First-principles data

- third intermediate in the aqueous cleavage of the Si-N bond of Si(NH2)3-NHSiH3 (a cluster model of silicon nitride) by HF2⁻, 3 further explicit waters, etchant at 1 mol/L, associative path; at this point: adduct: B3LYP-D4/C-PCM silicon–nitrogen separation along the bond to the leaving group 2.090 angstrom, Si–F bond distance (new bond) 1.715 angstrom, angle between the newly formed bond and the leaving-group bond 178 degrees
- fourth transition state in the aqueous cleavage of the Si-N bond of SiH(NH2)2-NHSiH3 (a cluster model of hydrogen-rich nitride or polysilazane) by water, 3 further explicit waters, in pure water, associative path; at this point: Si-N breaks: B3LYP-D4/C-PCM silicon–nitrogen separation along the bond to the leaving group 3.357 angstrom, imaginary-mode frequency νi (magnitude) 42 1/cm
- first intermediate in the aqueous cleavage of the Si-N bond of Si(OSiH3)2(OH)-NHSiH3 (a cluster model of silicon oxynitride) by F⁻, 3 further explicit waters, etchant at 1 mol/L, associative path; at this point: adduct: B3LYP-D4/C-PCM silicon–nitrogen separation along the bond to the leaving group 1.730 angstrom, Si–F bond distance (new bond) 1.771 angstrom, angle between the newly formed bond and the leaving-group bond 89 degrees
- first intermediate in the aqueous cleavage of the Si-N bond of Si(OH)3-NHSiF3 (a cluster model of silicon nitride) by HF with H3O⁺, 3 further explicit waters, etchant at 1 mol/L, its parts already together, associative path; at this point: adduct: B3LYP-D4/C-PCM silicon–nitrogen separation along the bond to the leaving group 1.746 angstrom, Si–F bond distance (new bond) 1.715 angstrom, angle between the newly formed bond and the leaving-group bond 91 degrees
- fifth transition state in the aqueous cleavage of the Si-N bond of Si(NH2)2(OH)-N(SiH3)2 (a cluster model of silicon nitride) by HF with H3O⁺, 3 further explicit waters, etchant at 1 mol/L, its parts already together, associative path; at this point: 2 H transfers: B3LYP-D4/C-PCM silicon–nitrogen separation along the bond to the leaving group 1.905 angstrom, imaginary-mode frequency νi (magnitude) 313 1/cm
- third TS of H2F3⁻-induced Si–N bond scission in aqueous Si(NHSiH3)2F-NHSiH3 (a molecular model of silicon nitride), 3 further explicit waters, etchant at 1 mol/L, associative path; at this point: Si-N breaks: B3LYP-D4/C-PCM silicon–nitrogen separation along the bond to the leaving group 2.556 angstrom, imaginary-mode frequency νi (magnitude) 138 1/cm
- silicon nitride cluster model Si(NHSiH3)2F-NHSiH3 in the second intermediate state of its HF-facilitated Si–N hydrolysis in water, 3 further explicit waters, etchant at 1 mol/L, associative path; at this point: adduct: B3LYP-D4/C-PCM silicon–nitrogen separation along the bond to the leaving group 1.730 angstrom, Si–O bond distance (new bond) 1.662 angstrom, angle between the newly formed bond and the leaving-group bond 121 degrees
- fourth transition state in the aqueous cleavage of the Si-N bond of Si(OSiH3)2(NH2)-NHSiH3 (a cluster model of silicon oxynitride) by HF, 3 further explicit waters, etchant at 1 mol/L, associative path; at this point: Si-N breaks: B3LYP-D4/C-PCM silicon–nitrogen separation along the bond to the leaving group 2.707 angstrom, imaginary-mode frequency νi (magnitude) 81 1/cm
- gas-phase reaction Si(CH3)2(N(CH3)2)2 + Si(NH2)4 → Si(CH3)2(NH2)(N(CH3)2) + Si(NH2)3(N(CH3)2), second reactant: a molecular model of an amino group; surface modeled: silicon nitride: ωB97X-D3(BJ) length of the newly formed Si–N bond in the first product 1.73 angstrom, Mayer bond order of the new Si-N bond in the first product 1.18, Hirshfeld partial charge on the Si atom of the first product 0.43 e, d(Si–N) of the new bond in the second product 1.72 angstrom, Mayer bond order between the newly bonded Si and N atoms in the second product 1.11, Hirshfeld atomic charge of Si in the second reaction product 0.47 e
- reactant complex of the gas-phase reaction Si(CH3)3(NHSi(CH3)3) + Si(OH)2(OSiH3)2 → Si(CH3)3(OSi(OH)(OSiH3)2) + Si(CH3)3(NH2), singlet; second reactant: a molecular model of a geminal silanol; surface modeled: silica: ωB97X-D3(BJ) d(Si–N) for the bond broken by the reaction 1.75 angstrom, silicon-nitrogen bond order from Mayer analysis for the bond that the reaction breaks 0.99, d(H–O) for the bond broken by the reaction 0.99 angstrom, hydrogen-oxygen bond order from Mayer analysis for the bond that the reaction breaks 0.84, Si-O internuclear distance for the bond formed in going from reactants to products 3.64 angstrom, Mayer bond index of the Si-O bond that the reaction creates 0.00
- first transition state in the aqueous cleavage of the Si-N bond of Si(OSiH3)2(OH)-NHSiH3 (a cluster model of silicon oxynitride) by HF, 3 further explicit waters, etchant at 1 mol/L, associative path; at this point: Si-F forms and H transfer: B3LYP-D4/C-PCM silicon–nitrogen separation along the bond to the leaving group 1.707 angstrom, imaginary-mode frequency νi (magnitude) 176 1/cm, r(Si–F, forming) 2.169 angstrom, entering group–reaction centre–leaving group angle 82 degrees
- intermediate of the gas-phase ligand exchange Cu(iPr-amd) + SiH3N(CH3)2 → Cu(N(CH3)2) + SiH3N(C(CH3)(NCH(CH3)2))(CH(CH3)2), singlet, with both the old and the new bonds; iPr-amd: N,N'-diisopropylacetamidinate: ωB97X-D3(BJ) Si-N internuclear distance for the bond formed in going from reactants to products 1.93 angstrom, Mayer bond index of the Si-N bond that the reaction creates 0.66